First-principles data

Q: What does HSE06 give for V_O with 2 N substituting for 2 adjacent O, near the amorphous SiO2/amorphous InGaZnO4 interface (0.3 Å from interface 1 on the amorphous SiO2 side) (remark: one site in one model; shallow levels aren't counted; involves a charge at which two N have bonded as N2 or its anion; the defect moves or rebonds away from this site; includes a wider rearrangement of the stack)?
A: The stable charge with the Fermi level at the VBM of amorphous InGaZnO4 is 6 e and the stable charge with the Fermi level at the CBM of amorphous InGaZnO4 is 0.00 e.

Task: estimate the r2SCAN result for oxygen interstitial near the heterointerface of an amorphous Al2O3 film on amorphous InGaZnO4 (depth of 4.4 Å in amorphous InGaZnO4 from interface 1, 2 O neighbor(s) in charge state +2, 2 Ga and 1 Zn neighbor(s) in charge state -2) (remark: one site in one model; shallow levels aren't counted; includes a wider rearrangement of the stack; the defect moves or rebonds away from this site; its depth differs with its charge).
Answer: stable charge with the Fermi level at the VBM of amorphous InGaZnO4 2 e and stable charge with the Fermi level at the CBM of amorphous InGaZnO4 -2 e